At the DFT (PBEsol) level, germanium replacing indium (GeIn) in InAlO3 (space group #155) (on 1 of 8 sublattice sites) shows a lattice constant a of 5.171 Å, a lattice constant c of 13.63 Å, a mean distance from the doped site to its 6 nearest neighbours of 1.975 Å and a change in volume per atom of -0.670 %.

According to DFT (PBE), a neutral N interstitial in AlB2-type NbB2 (space group P6/mmm) (24-atom cell, Nb-rich) (remark: doubtful: it includes the strain energy of another functional's geometry) has a formation energy of 4.99 eV.

According to MACE-MPA-0 (machine-learned potential), a neutral vacant niobium site (VNb) (5-fold site) in a sheet of Nb2O5 (O-rich environment, 28 atoms per supercell) has a formation energy of 2.69 eV.

According to SevenNet-l3i5 (machine-learned potential), AgGaTe2 (space group I-42d) has a shear modulus (Hill average) of 12.82 GPa, a Young's modulus (Hill average) of 34.58 GPa, an elastic constant C11 of 49.99 GPa, an elastic constant C12 of 32.32 GPa, an elastic constant C13 of 32.89 GPa and an elastic constant C33 of 47.51 GPa.

According to DFT (PBE), Hf4C3N (space group #221) has a bulk modulus of 243 GPa.

At the WC level, Ba2ZrRuO6 (space group #123) shows a magnetic moment of 0.16 μB per atom.

According to DFT (PBEsol), a (110) thin film of HfRu (thickness of about 11 Å, with substitution of the outermost Hf by Ga) has a work function of 4.58 eV.

According to PBE+rVV10L, GaTaTe4 (space group P2/m) has a calculated band gap of 0.00 eV.

At the r2SCAN meta-GGA level, Co2NiSi6 (space group #164) shows a density of states within about 0.4 eV of the Fermi level of 0.208 states/eV per atom.

According to MACE-MPA-0 (machine-learned potential), H substituting for O in alpha-Al2O3 (space group R-3c) (1 in 24) has a substitution energy of 6.06 eV.

At the DFT-LDA level, ordered In0.75Ga0.25Se0.75S0.25 (space group #6) shows an electron effective mass of 0.08 electron masses.

At the DFT (PBEsol) level, a (111) thin film of AuGa2 (thickness of about 14 Å, with substitution of the outermost Ga by In) shows a calculated band gap of 0.00 eV.

At the DFT (PBEsol) level, Pb5SnS3Se3 (space group #1) shows a calculated gap between filled and empty levels of 0.193 eV.

According to r2SCAN meta-GGA, the (11-20) surface of Cd3S2Se (space group P-3m1) (5.8 Å film) has a density of states within about 0.2 eV of the Fermi level of 0.249 states/eV per atom.

At the r2SCAN meta-GGA level, the (10-10) surface of PtPdSi (space group P-62m) (22.4 Å film) (remark: doubtful: it includes the strain energy of another functional's geometry) shows a surface energy of 1.71 J/m².

According to HSE06@PBE, Li4H8O4IBr2Cl (space group #6) has a calculated band gap of 5.32 eV.